formula & space group & functional & remark & result \\
\hline
IrMo7 & No. 200 & LAK & doubtful & electronic density of states near the Fermi level (within about 0.2 eV) 0.698 states/eV per atom \\
In7N3Sb4 & No. 146 & PBEsol & - & electronic density of states near the Fermi level (within about 0.4 eV) 0.221 states/eV per atom \\